Q: What does r2SCAN give for rhombohedral MgZn$_4$Se$_5$ [R3m, No. 160]?
A: The directional harmonic mean hole mass ⟨1/m$_h$*⟩⁻¹ is 0.347 m_e.

Task: estimate the HSEsol result for monoclinic In$_3$Al$_2$Ga$_2$SbAs$_6$ [Cm, No. 8].
Answer: directional harmonic mean hole mass ⟨1/m$_h$*⟩⁻¹ 0.171 m_e and ΔE$_{mix}$ vs. Cm In$_3$Ga$_4$SbAs$_6$ and Cm In$_3$Al$_4$SbAs$_6$ -1.551 meV per atom

Q: What does r2SCAN give for rhombohedral Ca$_4$As$_2$ClI [R-3m, No. 166]?
A: The directional harmonic mean hole mass ⟨1/m$_h$*⟩⁻¹ is 0.661 m_e.

Q: What does rVV10 give for trigonal ZrSn$_2$SSe$_5$ [P3m1, No. 156]?
A: The directional harmonic mean hole mass ⟨1/m$_h$*⟩⁻¹ is 0.575 m_e, the Voigt–Reuss–Hill shear modulus is 18.21 GPa, the polycrystalline Young's modulus (Hill) is 46.48 GPa, the elastic tensor component C$_{11}$ is 101.5 GPa and the elastic tensor component C$_{12}$ is 27.08 GPa.

Q: What does r2SCAN give for monoclinic InGa$_2$Al$_2$P$_3$Sb$_2$ [Cm, No. 8]?
A: The directional harmonic mean hole mass ⟨1/m$_h$*⟩⁻¹ is 0.291 m_e, the maximum zone-centre vibrational frequency of the computational cell is 409.5 1/cm and the ΔE$_{mix}$ vs. Imm2 Ga$_3$Al$_2$P$_3$Sb$_2$ and Imm2 In$_3$Al$_2$P$_3$Sb$_2$ is 13.21 meV per atom.

Q: What does PBEsol+D3(BJ) give for tetragonal K$_2$MgCdAs$_2$ [P-4m2, No. 115] (remark: doubtful)?
A: The directional harmonic mean hole mass ⟨1/m$_h$*⟩⁻¹ is 0.476 m_e.

Q: What does LDA give for hexagonal RbCsSc$_2$Se$_4$ [P-6m2, No. 187]?
A: The directional harmonic mean hole mass ⟨1/m$_h$*⟩⁻¹ is 0.433 m_e, the Voigt–Reuss–Hill shear modulus is 28.78 GPa, the polycrystalline Young's modulus (Hill) is 72.02 GPa, the elastic tensor component C$_{11}$ is 80.84 GPa and the elastic tensor component C$_{12}$ is 29.84 GPa.

Task: estimate the r2SCAN+D3(BJ) result for monoclinic SrN$_3$F [P2$_1$/m, No. 11] (remark: doubtful).
Answer: directional harmonic mean hole mass ⟨1/m$_h$*⟩⁻¹ 2.280 m_e

Task: estimate the PBEsol result for SnZrBr6 [R-3].
Answer: directional harmonic mean hole mass ⟨1/m$_h$*⟩⁻¹ 1.080 m_e, Voigt–Reuss–Hill shear modulus 10.67 GPa, polycrystalline Young's modulus (Hill) 26.69 GPa, elastic tensor component C$_{11}$ 30.47 GPa and elastic tensor component C$_{12}$ 7.51 GPa

Q: What does PBEsol give for CdAl2SeTe3 [P1]?
A: The directional harmonic mean hole mass ⟨1/m$_h$*⟩⁻¹ is 0.322 m_e, the Voigt–Reuss–Hill shear modulus is 17.53 GPa, the polycrystalline Young's modulus (Hill) is 44.31 GPa, the Poisson's ratio (Hill) is 0.264 and the polycrystalline longitudinal sound velocity is 3.321 km/s.

Task: estimate the AM05 result for tetragonal LiCd$_2$InTe$_4$ [I-42m, No. 121].
Answer: directional harmonic mean hole mass ⟨1/m$_h$*⟩⁻¹ 0.329 m_e

Task: estimate the rVV10 result for hexagonal YHBrI [P6$_3$mc, No. 186].
Answer: directional harmonic mean hole mass ⟨1/m$_h$*⟩⁻¹ 0.928 m_e, Voigt–Reuss–Hill shear modulus 17.05 GPa, polycrystalline Young's modulus (Hill) 43.03 GPa, elastic tensor component C$_{11}$ 88.53 GPa and elastic tensor component C$_{12}$ 23.91 GPa

Q: What does HSE06 give for monoclinic In$_2$Ga$_2$AlAs$_2$Sb$_3$ [Cm, No. 8]?
A: The directional harmonic mean hole mass ⟨1/m$_h$*⟩⁻¹ is 0.107 m_e and the ΔE$_{mix}$ vs. Cm Ga$_4$AlAs$_2$Sb$_3$ and Cm In$_4$AlAs$_2$Sb$_3$ is 4.094 meV per atom.

Q: What does vdW-DF2 give for tetragonal GeSi$_4$C$_4$Sn [I-4, No. 82]?
A: The directional harmonic mean hole mass ⟨1/m$_h$*⟩⁻¹ is 0.572 m_e, the Voigt–Reuss–Hill shear modulus is 117.3 GPa, the polycrystalline Young's modulus (Hill) is 270.4 GPa, the elastic tensor component C$_{11}$ is 262.3 GPa and the elastic tensor component C$_{12}$ is 52.04 GPa.

Q: What does r2SCAN give for Sr4CaCdO6 [C2/m] (remark: doubtful)?
A: The directional harmonic mean hole mass ⟨1/m$_h$*⟩⁻¹ is 1.911 m_e.

Q: What does rev-vdW-DF2 give for rhombohedral NaLaTe$_2$ [R-3m, No. 166]?
A: The directional harmonic mean hole mass ⟨1/m$_h$*⟩⁻¹ is 0.834 m_e.